Simulation summary

## Li3ClI2 (Imm2, no. 44)
r²SCAN results
formation energy: -1.7 eV/atom

## mercury tin selenide HgSn4Se5 (R-3m, no. 166)
GGA-PBEsol results
formation energy: -0.4 eV/atom

## SrCa2MoN4 (Pmn21)
r²SCAN results
formation energy: -1.2 eV/atom

## cubic Heusler Mn3Ge (Fm-3m, no. 225)
HSE results
remark: doubtful: it includes the strain energy of another functional's geometry
formation energy: 0.6 eV/atom

## nickel boride Ni2B3 (P6_3/mmc, no. 194)
HSE results
formation energy: 0.1 eV/atom

## HgZn2SeTe2 (C222, no. 21)
r²SCAN results
formation energy: -0.4 eV/atom

## Fe2Co3Ni2 (R3m)
GGA-PBEsol results
formation energy: 0.0 eV/atom

## MgSc2SiO6 (R-3, no. 148)
r²SCAN+rVV10 results
formation energy: -3.4 eV/atom

## cesium rubidium potassium bromide CsRbK4Br6 (C2/m, no. 12)
GGA-PBEsol results
formation energy: -1.9 eV/atom

## Ag2MgGeS4 (I-42m, no. 121)
PBEsol+D3 results
formation energy: -0.5 eV/atom

## BaMgAg2Ta2O8 (P-3, no. 147)
SevenNet-0 (machine-learned potential) results
formation energy: -2.3 eV/atom

## Hf6IrCo (I4/mmm)
r²SCAN results
formation energy: -0.3 eV/atom

## C24H16N2 (P2_1/c, no. 14)
HSE06+D3(BJ) results
remark: doubtful: it includes the strain energy of another functional's geometry
formation energy: 0.0 eV/atom

## C12H24N2Se2 (P-1, no. 2)
SevenNet-l3i5+D3(BJ) (machine-learned potential) results
formation energy: -0.2 eV/atom

## Sr3CaO4 (Cmmm)
r²SCAN results
formation energy: -3.0 eV/atom

## intermetallic PtCuGaCd (F-43m, no. 216)
GGA-PBEsol results
formation energy: -0.2 eV/atom